Computed values

| Compound | System | Functional | Intrinsic atomic orbital charge on Cu [e] | Mean intrinsic atomic orbital charge per ethylenediamine ligand [e] | Intrinsic atomic orbital charge on the most positive H [e] | Spin population on Cu |
|---|---|---|---|---|---|---|
| [Cu(C2H8N2)3]2+ (solvent: water) | octahedral, doublet, ligand bound by 6 amine N; ligand, in any protonation state: ethylenediamine | ωB97M-V/SMD//B3LYP-D4 with no outer waters | 1.31 | 0.23 | 0.330 | 0.69 |